DFT results

* MoMgRa2O6 (space group Fm-3m, No. 225): hybrid DFT (HSE06) computed minimum direct energy gap 3.51 eV, computed band gap with SOC 3.43 eV, computed smallest same-k valence-to-conduction gap with SOC 3.52 eV
* ThNiF6 (space group Fm-3m, No. 225): hybrid DFT (HSE06) computed minimum direct energy gap 6.66 eV, computed band gap with SOC 6.62 eV
* LuGaB2O6 (space group R-3, No. 148): hybrid DFT (HSE06) computed minimum direct energy gap 7.07 eV, computed band gap with SOC 6.85 eV
* AlLuO3 (space group I4/mcm, No. 140): hybrid DFT (HSE06) computed minimum direct energy gap 5.68 eV, computed band gap with SOC 5.64 eV
* RuCuSrO6 (space group C2, No. 5): hybrid DFT (HSE06) computed minimum direct energy gap 1.07 eV
* NbSrRb5P4 (space group Cc, No. 9): hybrid DFT (HSE06) computed minimum direct energy gap 1.73 eV, computed band gap with SOC 1.64 eV
* SrSO3 (space group Pnma, No. 62): hybrid DFT (HSE06) computed minimum direct energy gap 6.26 eV, computed band gap with SOC 6.25 eV
* ThLi2Cs2Se4 (space group C2/m, No. 12): hybrid DFT (HSE06) computed minimum direct energy gap 2.94 eV, computed band gap with SOC 2.74 eV, computed smallest same-k valence-to-conduction gap with SOC 2.87 eV
* Mg3LaAs3 (space group Pnma, No. 62): hybrid DFT (HSE06) computed minimum direct energy gap 0.95 eV, computed band gap with SOC 0.87 eV
* ZrBi3Rb3S8 (space group R-3m, No. 166): r2SCAN+rVV10 computed minimum direct energy gap 2.31 eV, computed band gap with SOC 1.55 eV
* K3AsO3Se (space group P21/m, No. 11): hybrid DFT (HSE06) computed minimum direct energy gap 4.06 eV, computed band gap with SOC 4.00 eV
* SnAg2CaBr6 (space group R-3, No. 148): hybrid DFT (HSE06) computed minimum direct energy gap 3.83 eV, computed band gap with SOC 3.64 eV, computed smallest same-k valence-to-conduction gap with SOC 3.72 eV
* BaSb2O6 (space group Fddd, No. 70): hybrid DFT (HSE06) computed minimum direct energy gap 4.20 eV, computed band gap with SOC 4.20 eV, computed smallest same-k valence-to-conduction gap with SOC 4.20 eV
* Fe3Cl8 (space group C2/m, No. 12): hybrid DFT (HSE06) computed minimum direct energy gap 2.63 eV
* PaPbKS4 (space group Imma, No. 74): r2SCAN+rVV10 computed minimum direct energy gap 1.80 eV, computed band gap with SOC 1.53 eV
* CsKTe (space group P4/nmm): r2SCAN+rVV10 computed minimum direct energy gap 2.48 eV, computed band gap with SOC 2.27 eV
* Cu3HoPb2Sr2O8 (space group P21/c, No. 14): hybrid DFT (HSE06) (remark: 4f levels left out) computed minimum direct energy gap 2.45 eV, computed band gap with SOC 2.40 eV
* C7H6AgF3N2O2 (space group P-1, No. 2): r2SCAN+rVV10 computed minimum direct energy gap 3.06 eV
* VMgTlBr6 (space group C2, No. 5): hybrid DFT (HSE06) computed minimum direct energy gap 2.18 eV, computed band gap with SOC 2.01 eV
* GdCl3 (space group Cmcm, No. 63): hybrid DFT (HSE06) computed minimum direct energy gap 4.73 eV
* CeAcTaN4 (space group Cmcm): hybrid DFT (HSE06) computed minimum direct energy gap 1.28 eV, computed band gap with SOC 1.17 eV, computed smallest same-k valence-to-conduction gap with SOC 1.17 eV
* AgK5O2Cl2 (space group Cmmm, No. 65): hybrid DFT (HSE06) computed minimum direct energy gap 3.42 eV, computed band gap with SOC 3.30 eV
* SrCu2Se2 (space group P-3m1): hybrid DFT (HSE06) computed minimum direct energy gap 1.66 eV, computed band gap with SOC 1.61 eV
* Cu3NaTe2 (space group R-3m, No. 166): DFT (r2SCAN) computed minimum direct energy gap 0.62 eV, computed band gap with SOC 0.40 eV
* monoclinic Cr2Rb2O7 (space group P21/c, No. 14): DFT (r2SCAN) computed minimum direct energy gap 3.13 eV
* Rb2Sb4S7 (space group P-1, No. 2): r2SCAN+rVV10 computed minimum direct energy gap 2.26 eV, computed band gap with SOC 2.19 eV
* C3H7NO2 (space group P212121): r2SCAN+rVV10 computed minimum direct energy gap 5.67 eV
* HgCu2O4 (space group I41/amd, No. 141): hybrid DFT (HSE06) computed minimum direct energy gap 2.57 eV, computed band gap with SOC 2.09 eV, computed smallest same-k valence-to-conduction gap with SOC 2.55 eV
* Ba3La2C5O15F2 (space group C2/m, No. 12): DFT (r2SCAN) computed minimum direct energy gap 4.77 eV
* Ta2Zn2O7 (space group C2/c, No. 15): hybrid DFT (HSE06) computed minimum direct energy gap 5.55 eV, computed band gap with SOC 5.43 eV, computed smallest same-k valence-to-conduction gap with SOC 5.54 eV
* YSiTe3 (space group P-31m): hybrid DFT (HSE06) computed minimum direct energy gap 1.71 eV, computed band gap with SOC 1.21 eV, computed smallest same-k valence-to-conduction gap with SOC 1.53 eV
* BiSr4SbO (space group I4mm, No. 107): GW (G0W0 from r2SCAN) computed minimum direct energy gap 2.15 eV, Z_VBM 0.77, quasiparticle renormalization factor Z at the CBM 0.79, computed band gap with SOC 1.64 eV, computed smallest same-k valence-to-conduction gap with SOC 1.77 eV